[PET-OMAD-S (machine-learned potential)] Sn2GeSi5 (P1): K0 = 68 GPa